{"compound": "polar orthorhombic (Pca21) Hf0.5Zr0.5O2 with Lu on 6.25% of the cation sites and compensating vacancies on 1.56% of the O sites", "system": "(001) film at +2% biaxial strain, one quasi-random Hf15Zr15Lu2O63 cell", "method": "r2SCAN+rVV10", "effective coordination number of lutetium": 6.3, "mean bond length around Lu [Å]": 2.234, "effective coordination number of hafnium": 6.6, "mean bond length around Hf [Å]": 2.143, "effective coordination number of zirconium": 6.5, "mean bond length around Zr [Å]": 2.153}
{"compound": "Lu/Ta co-doped orthorhombic Pbcn Hf0.5Zr0.5O2 with 12.5% Lu and 12.5% Ta on the cation sites", "system": "fully relaxed Hf12Zr12Lu4Ta4O64 supercell, one special quasi-random structure", "method": "r2SCAN+rVV10", "effective coordination number of lutetium": 5.8, "mean bond length around Lu [Å]": 2.185, "effective coordination number of hafnium": 5.8, "mean bond length around Hf [Å]": 2.081, "effective coordination number of zirconium": 5.7, "mean bond length around Zr [Å]": 2.093}